First-principles data

compound; case; method; remark; lower bound on log10 of the ratio of the uptake rate on bare Si to that on Si3N4 at 400 °C; lower bound on log10 of the ratio of the uptake rate on bare Si to that on Si3N4 at 500 °C; lower bound on log10 of the ratio of the uptake rate on bare Si to that on Si3N4 at 600 °C; upper limit of log10 selectivity (ratio of uptake rates) for bare Si over Si3N4 at 400 °C; upper limit of log10 selectivity (ratio of uptake rates) for bare Si over Si3N4 at 500 °C; upper limit of log10 selectivity (ratio of uptake rates) for bare Si over Si3N4 at 600 °C
bare Si(100), with buckled dimers (p(2×2)) versus amorphous Si3N4 with 4.3 NH2 and 4.3 NH per nm²; initial uptake of (tert-butyl)phosphine with no inhibitor, partial pressure of the precursor: 10 Pa; transition-state theory on HSE06-D3(BJ)//r2SCAN+rVV10 (no better than guessing on published processes); "r2SCAN+rVV10 missed its lab check on sticking probabilities; first steps on ideal surfaces, not a film's selectivity; one patch of a glass that a learned potential made; the limits are for a further step that takes 1 s or no time; the slab has a lower form; this approach missed its lab check on selectivity; uptake on bare Si may be too low"; 13.7; 10.6; 8.3; 17.6; 16.3; 15.0